Simulation summary

WTi$_{2}$ZrN$_{2}$ (space group No. 38), (010) surface, 10.4 Å slab by MS0 → vacuum work function 3.48 eV
Bi$_{2}$SnLa (space group No. 123), neutral He interstitial (He$_\text{i}$), 32-atom supercell, elemental reference states by PET-OMAD-S (machine-learned potential) → formation energy E$_{f}$ 1.06 eV
ordered TaW$_{0.2}$Mo$_{0.8}$ (space group No. 123), (110) surface, 9.0 Å slab by r2SCAN → average nearest-neighbour interatomic distance 2.732 Å, geometric slab thickness excluding atomic radii 6.794 Å, separation of the closest pair of atoms 2.705 Å
reidite (ZrSiO$_{4}$), Ir substituting for Si (Ir$_\text{Si}$), 12.5% Ir substitution by PBEsol → total magnetic moment per cell 0.999 Bohr magnetons, largest single-site spin moment (m$_{max}$) 0.593 Bohr magnetons